Mg6TiNb2Pb3 in C2/m by PBEsol+DMFT => computed bandgap 0.0 eV
cubic aluminum nitride in F-43m by DSH => computed bandgap 5.4 eV; vs measured: band gap 5.34 eV (zincblende)
MgZnO2 in R-3m, +1.6% uniaxial strain along [0001] by DFT-LDA => computed bandgap 2.2 eV; vs measured: Mg0.5Zn0.5O (alloy): band gap 4.5 eV (film)
Al4Te4BrClI2 in P1 by GW (G₀W₀@r2SCAN) => computed bandgap 3.5 eV